amorphous In-Ga-Zn oxide (In:Ga:Zn = 2:1:1), In atom (bonded to 5 O; to 6 O without the defect; 3.39 Å from the defect) at an O vacancy (charge 0; the missing O was bonded to 3 In and 1 Ga; nearest metals In at 1.8 Å, Ga at 1.9 Å, In at 2.6 Å, In at 3.4 Å and In at 3.6 Å) by HSE06 on r²SCAN geometries (remark: such values missed their lab check, which had only other elements; a learned potential made the glass) => quadrupole coupling C_Q of ¹¹⁵In -327 MHz
amorphous InGaZnO4, In atom (neighbours O at 2.08, 2.14, 2.21 and 2.30 Å; H at 1.73 Å; nearest metal Zn at 3.23 Å; 1.73 Å from the defect) at interstitial H (charge -1; as H on metal; nearest metals In at 1.7 Å, Ga at 1.9 Å, Ga at 2.9 Å, In at 3.4 Å and In at 3.5 Å) by LAK on r²SCAN geometries (remark: such values missed their lab check, which had only other elements; a learned potential made the glass; usually not the lowest form at this charge) => quadrupole coupling C_Q of ¹¹⁵In -415 MHz, field-gradient asymmetry η 0.23
a-In–Ga–Zn–O with cation ratio In:Ga:Zn = 1:3:6, In atom (bonded to 5 O; 3.96 Å from the defect) at an O vacancy holding one H (charge -1; as H on metal; the missing O was bonded to 1 Ga and 2 Zn; nearest metals Ga at 1.5 Å, Zn at 1.7 Å, Zn at 1.8 Å, Zn at 2.7 Å and Ga at 3.3 Å) by HSE06 on r²SCAN geometries (remark: such values missed their lab check, which had only other elements; a learned potential made the glass; metals trap two of the electrons, and in HSE06 such forms are almost never as stable as charge +1) => quadrupole coupling C_Q of ¹¹⁵In 205 MHz
a-In–Ga–Zn–O with cation ratio In:Ga:Zn = 3:1:1, In atom (bonded to 6 O; to 5 O without the defect; 3.37 Å from the defect) at an O vacancy (charge 0; the missing O was bonded to 3 In and 1 Ga; nearest metals Ga at 1.6 Å, In at 1.8 Å, In at 2.4 Å, In at 2.7 Å and In at 3.4 Å) by LAK on r²SCAN geometries (remark: such values missed their lab check, which had only other elements; a learned potential made the glass) => quadrupole coupling C_Q of ¹¹⁵In 200 MHz
amorphous In2O3, In atom (bonded to 4 O and 1 H; to 5 O without the defect; 2.03 Å from the defect) at interstitial H (charge -1; as H on metal; nearest metals In at 2.0 Å, In at 2.0 Å, In at 2.6 Å, In at 2.8 Å and In at 3.4 Å) by HSE06 on r²SCAN geometries (remark: such values missed their lab check, which had only other elements; a learned potential made the glass; usually not the lowest form at this charge) => quadrupole coupling C_Q of ¹¹⁵In 213 MHz
a-In–Ga–Zn–O with cation ratio In:Ga:Zn = 5:1:6, In atom (bonded to 5 O; 2.96 Å from the defect) at an O vacancy (charge 0; the missing O was bonded to 3 In; nearest metals In at 1.3 Å, In at 2.2 Å, In at 3.0 Å, Zn at 3.3 Å and In at 3.3 Å) by r2SCAN (remark: such values missed their lab check, which had only other elements; a learned potential made the glass; includes a lasting rearrangement of the glass) => quadrupole coupling C_Q of ¹¹⁵In 215 MHz, field-gradient asymmetry η 0.24
a-In–Ga–Zn–O with cation ratio In:Ga:Zn = 4:1:1, In atom (bonded to 6 O; 4.00 Å from the defect) at an O vacancy (charge 0; the missing O was bonded to 3 In and 1 Zn; nearest metals In at 1.7 Å, In at 2.1 Å, Zn at 2.3 Å, In at 2.4 Å and Zn at 3.3 Å) by r2SCAN (remark: such values missed their lab check, which had only other elements; a learned potential made the glass; it may ionize in a larger cell) => quadrupole coupling C_Q of ¹¹⁵In 207 MHz, field-gradient asymmetry η 0.80
amorphous In-Zn oxide (In:Zn = 1:1), In atom (bonded to 6 O at 2.10 to 2.26 Å), defect-free, quenched sample 4 by HSE06 on r²SCAN geometries (remark: such values missed their lab check, which had only other elements; a learned potential made the glass) => quadrupole coupling C_Q of ¹¹⁵In 145 MHz
a-In–Ga–Zn–O with cation ratio In:Ga:Zn = 10:1:1, In atom (with a share of the trapped electrons; neighbours O at 2.07, 2.11 and 2.13 Å; nearest metal In at 3.17 Å; 3.86 Å from the defect) at an O vacancy holding one H (charge -1; as H on metal; the missing O was bonded to 3 In; nearest metals In at 2.1 Å, In at 2.1 Å, In at 3.1 Å, In at 3.6 Å and Ga at 3.7 Å) by LAK on r²SCAN geometries (remark: such values missed their lab check, which had only other elements; a learned potential made the glass; it may ionize in a larger cell; metals trap two of the electrons, and in HSE06 such forms are almost never as stable as charge +1; includes a lasting rearrangement of the glass) => quadrupole coupling C_Q of ¹¹⁵In 171 MHz, field-gradient asymmetry η 0.57
a-In–Ga–Zn–O with cation ratio In:Ga:Zn = 3:1:2, In atom (bonded to 5 O; 2.89 Å from the defect) at interstitial H (charge -1; as a hydroxyl; nearest metals Ga at 2.4 Å, In at 2.6 Å, Zn at 2.7 Å, In at 2.7 Å and In at 2.9 Å) by HSE06 on r²SCAN geometries (remark: such values missed their lab check, which had only other elements; a learned potential made the glass; metals trap two of the electrons, and in HSE06 such forms are almost never as stable as charge +1; includes a lasting rearrangement of the glass) => quadrupole coupling C_Q of ¹¹⁵In -218 MHz
In-Zn-O in the amorphous phase (In:Zn at. ratio 2:1), In atom (bonded to 5 O; to 6 O without the defect; 2.10 Å from the defect) at an O vacancy holding one H (charge -1; as H on metal; the missing O was bonded to 3 In; nearest metals In at 1.5 Å, In at 2.1 Å, In at 2.4 Å, Zn at 2.4 Å and In at 3.6 Å) by HSE06 on r²SCAN geometries (remark: such values missed their lab check, which had only other elements; a learned potential made the glass; it may ionize in a larger cell; metals trap two of the electrons, and in HSE06 such forms are almost never as stable as charge +1; includes a lasting rearrangement of the glass) => quadrupole coupling C_Q of ¹¹⁵In -287 MHz
amorphous In-Ga-Zn oxide (In:Ga:Zn = 1:2:1), In atom (bonded to 6 O at 2.10 to 2.42 Å), defect-free, quenched sample 3 by r2SCAN (remark: such values missed their lab check, which had only other elements; a learned potential made the glass; the sign means little, as η is near 1) => quadrupole coupling C_Q of ¹¹⁵In 96 MHz, field-gradient asymmetry η 0.96
amorphous In-Ga-Zn oxide (In:Ga:Zn = 3:2:1), In atom (bonded to 6 O; 3.74 Å from the defect) at an O vacancy holding one H (charge -1; as H on metal; the missing O was bonded to 2 In, 1 Ga and 1 Zn; nearest metals Ga at 2.1 Å, In at 2.1 Å, Zn at 2.4 Å, In at 2.5 Å and In at 3.6 Å) by LAK on r²SCAN geometries (remark: such values missed their lab check, which had only other elements; a learned potential made the glass; metals trap two of the electrons, and in HSE06 such forms are almost never as stable as charge +1; includes a lasting rearrangement of the glass) => quadrupole coupling C_Q of ¹¹⁵In 139 MHz
a-In–Ga–Zn–O with cation ratio In:Ga:Zn = 4:2:3, In atom (bonded to 7 O; to 6 O without the defect; 2.84 Å from the defect) at interstitial H (charge +1; as a hydroxyl; nearest metals In at 2.7 Å, Ga at 2.7 Å, In at 2.8 Å, In at 2.8 Å and Ga at 3.2 Å) by HSE06 on r²SCAN geometries (remark: such values missed their lab check, which had only other elements; a learned potential made the glass) => quadrupole coupling C_Q of ¹¹⁵In -212 MHz
In-Ga-O in the amorphous phase (In:Ga at. ratio 1:1), In atom (bonded to 5 O; 2.57 Å from the defect) at interstitial H (charge -1; as a hydroxyl; nearest metals Ga at 2.5 Å, In at 2.6 Å, Ga at 2.8 Å, In at 3.2 Å and In at 3.3 Å) by LAK on r²SCAN geometries (remark: such values missed their lab check, which had only other elements; a learned potential made the glass; metals trap two of the electrons, and in HSE06 such forms are almost never as stable as charge +1) => quadrupole coupling C_Q of ¹¹⁵In -144 MHz
a-In–Ga–Zn–O with cation ratio In:Ga:Zn = 5:1:3, In atom (bonded to 6 O at 2.17 to 2.49 Å), defect-free, quenched sample 2 by LAK on r²SCAN geometries (remark: such values missed their lab check, which had only other elements; a learned potential made the glass) => quadrupole coupling C_Q of ¹¹⁵In 205 MHz
In-Ga-O in the amorphous phase (In:Ga at. ratio 3:1), In atom (bonded to 6 O; 2.65 Å from the defect) at interstitial H (charge -1; as a hydroxyl; nearest metals In at 2.6 Å, Ga at 2.8 Å, Ga at 2.8 Å, In at 2.9 Å and Ga at 3.0 Å) by LAK on r²SCAN geometries (remark: such values missed their lab check, which had only other elements; a learned potential made the glass; it may ionize in a larger cell; metals trap two of the electrons, and in HSE06 such forms are almost never as stable as charge +1; the sign means little, as η is near 1) => quadrupole coupling C_Q of ¹¹⁵In -101 MHz
a-In–Ga–Zn–O with cation ratio In:Ga:Zn = 2:3:1, In atom (bonded to 5 O; to 6 O without the defect; 2.83 Å from the defect) at an O vacancy holding one H (charge -1; as H on metal; the missing O was bonded to 2 In, 1 Ga and 1 Zn; nearest metals In at 1.5 Å, In at 1.8 Å, In at 2.6 Å, In at 2.8 Å and Ga at 3.4 Å) by HSE06 on r²SCAN geometries (remark: such values missed their lab check, which had only other elements; a learned potential made the glass; metals trap two of the electrons, and in HSE06 such forms are almost never as stable as charge +1) => quadrupole coupling C_Q of ¹¹⁵In -233 MHz
a-In–Ga–Zn–O with cation ratio In:Ga:Zn = 1:3:2, In atom (bonded to 5 O at 2.08 to 2.20 Å), defect-free, quenched sample 5 by LAK on r²SCAN geometries (remark: such values missed their lab check, which had only other elements; a learned potential made the glass) => quadrupole coupling C_Q of ¹¹⁵In -121 MHz
a-In–Ga–Zn–O with cation ratio In:Ga:Zn = 2:2:1, In atom (bonded to 5 O; to 6 O without the defect; 3.18 Å from the defect) at interstitial H (charge -1; as H on metal; nearest metals Ga at 1.7 Å, Zn at 1.7 Å, In at 3.0 Å, Ga at 3.0 Å and In at 3.2 Å) by LAK on r²SCAN geometries (remark: such values missed their lab check, which had only other elements; a learned potential made the glass; usually not the lowest form at this charge; includes a lasting rearrangement of the glass) => quadrupole coupling C_Q of ¹¹⁵In -195 MHz